DFT results

NiPtH₆ (#148)
functional: HSE06 hybrid DFT
compression modulus: 36 GPa

Ga3AlSb3N (Pmm2)
functional: r2SCAN+SOC
E$_{f}$: -0.14 eV atom⁻¹

CaPd$_{3}$B (P4mm)
functional: rev-vdW-DF2
mean density of states in a window of roughly ±0.2 eV centred on E$_{F}$: 0.372 states/eV per atom

CdSiP$_{2}$ (I-42d)
functional: r2SCAN meta-GGA
remark: without LO-TO splitting
highest phonon wavenumber at q = 0 (without LO–TO splitting): 479 1/cm

Mn$_{2}$RuC$_{6}$P$_{6}$ (P-31m)
functional: r2SCAN meta-GGA
remark: not the ground state
E$_{f}$: 0.92 eV atom⁻¹

HfSn4S6Se4 (P3m1), +1.5% biaxial strain in the (0001) plane
functional: rVV10
energy difference ΔE with respect to the unstrained lattice: 4.123 meV per atom
mean biaxial stress (tension positive): 1.745 GPa

Mo$_{6}$GeSi$_{2}$ (P-62m)
functional: PET-OMat-S (machine-learned potential)
E$_{f}$: -0.14 eV atom⁻¹

NiZnTe (P4/nmm)
functional: HSE06 hybrid DFT
compression modulus: 89 GPa

YLa$_{2}$Al$_{2}$ (Cmmm)
functional: GGA-PBEsol
atomic volume: 29.1 Å3/atom

BaVSbO$_{6}$ (P312)
functional: PET-OMAD-S (machine-learned potential)
remark: without LO-TO splitting
highest phonon wavenumber at q = 0 (without LO–TO splitting): 670 1/cm

In$_{5}$Ga$_{2}$AsSb$_{6}$ (R3m)
functional: HSE03
atomic volume: 32.5 Å3/atom

SnHf4O9 (C2)
functional: r2SCAN meta-GGA
mean first-shell distance ⟨R⟩ for the Hf site: 2.028 angstrom

ZnGa$_{2}$SnN$_{4}$ (Pmm2)
functional: GGA-PBEsol
Hill shear modulus: 79.70 GPa
polycrystalline Young's modulus (Hill): 205.4 GPa
Poisson's ratio (Voigt–Reuss–Hill average): 0.288
polycrystalline longitudinal sound velocity: 6.504 km s⁻¹
polycrystalline transverse sound velocity: 3.546 km s⁻¹
elastic-constant Debye temperature T$_{D}$: 508.3 K

Nb$_{2}$W$_{3}$Mo$_{4}$ (P-3m1)
functional: r2SCAN meta-GGA
calculated band gap: 0.00 eV

Ga$_{2}$PAs (P3m1)
functional: GGA-PBEsol
calculated direct band gap: 0.833 eV
observed: GaP0.5As0.5 (alloy, F-43m): smallest direct gap = 2.04 eV (polycrystal, 1e+17 carriers per cm³, 300 K, electroreflectance)

CrCuAl (P4/nmm)
functional: MACE-MPA-0 (machine-learned potential)
atomic volume: 12.6 Å3/atom